DFT results

Q: What does GGA-PBE give for a sheet of Sn4SO3 (remark: doubtful: it includes the strain energy of another functional's geometry)?
A: The energy of mixing from SnO and SnS as such sheets is 86.37 meV/atom.